DFT results

| Formula | Case | Method | Remark | Result |
|---|---|---|---|---|
| bare TiN(100) slab | reaction [CHO2]* + Mo(CO)6 → [CHO2]Mo(CO)5* + CO at a full inhibitor layer of HCOOH (bound by HCOOH → CHO2* + ½ H2; 5.6 per nm²), 1.78 nm² periodic slab, gas held at 10 Pa | transition-state theory on r2SCAN+rVV10 | not checked against measurements; from a constrained structure, not a true saddle; its electronic state is in doubt; with estimated vibrations | log10 of the net rate per site in s⁻¹ at 150 °C, for this reaction in the absence of competing ones -19.3; log10 of the net rate per site in s⁻¹ at 250 °C, for this reaction in the absence of competing ones -16.0; log10 of the net rate per site in s⁻¹ at 350 °C, for this reaction in the absence of competing ones -13.7 |
| amorphous HfO₂ with 6.7 OH/nm² | reaction O-H* + Hf(NMe2)4 → O-Hf(NMe2)3* + HNMe2 (Hf(NMe2)4 = tetrakis(dimethylamido)hafnium) at a full inhibitor layer of butyltrihydroxysilane (bound by Si(nBu)(OH)3 + OH* → SiC4H11O3* + H2O; 4.2 per nm²), 1.19 nm² periodic slab, gas held at 10 Pa | transition-state theory on r2SCAN+rVV10 | not checked against measurements; from a constrained structure, not a true saddle; one patch of a glass that a learned potential made; other bonds change too; the final products' energy is unknown; the reference layer relaxed to a lower form; with estimated vibrations | log10 of the net rate per site in s⁻¹ at 150 °C, for this reaction in the absence of competing ones -63.1; log10 of the net rate per site in s⁻¹ at 250 °C, for this reaction in the absence of competing ones -52.1; log10 of the net rate per site in s⁻¹ at 350 °C, for this reaction in the absence of competing ones -44.5 |
| (101) face of α-cristobalite (SiO₂) bearing 4.9 NH₂ groups per square nanometer | reaction Ru(tmm)(CO)3 → Ru(tmm)(CO)2* + CO (Ru(tmm)(CO)3 = tricarbonyl(trimethylenemethane)ruthenium), 1.63 nm² periodic slab, gas held at 10 Pa | transition-state theory on r2SCAN+rVV10 | this method missed its lab check on sticking probabilities; a lower path may exist; the slab has a lower form; the surface is metastable, as it has a lower form | log10 of the net rate per site in s⁻¹ at 150 °C, for this reaction in the absence of competing ones -13.0; log10 of the net rate per site in s⁻¹ at 250 °C, for this reaction in the absence of competing ones -10.5; log10 of the net rate per site in s⁻¹ at 350 °C, for this reaction in the absence of competing ones -8.8; log10 of the net rate per site in s⁻¹ at 450 °C, for this reaction in the absence of competing ones -7.5 |
| Ru (0001), bare | reaction Hf(NMe2)4 → C8H23HfN4* + H* (by C-H scission; Hf(NMe2)4 = tetrakis(dimethylamido)hafnium) at a full inhibitor layer of 1-octanethiol (bound by OctSH → C8H17S* + ½ H2; 5.7 per nm²), less one molecule per cell,, 1.57 nm² periodic slab, gas held at 10 Pa | transition-state theory on optB88-vdW//r2SCAN+rVV10 | not checked against measurements; from a constrained structure, not a true saddle; the final products' energy is unknown; the reference layer relaxed to a lower form; with estimated vibrations | log10 of the net rate per site in s⁻¹ at 150 °C, for this reaction in the absence of competing ones -36.1; log10 of the net rate per site in s⁻¹ at 250 °C, for this reaction in the absence of competing ones -30.5; log10 of the net rate per site in s⁻¹ at 350 °C, for this reaction in the absence of competing ones -26.6 |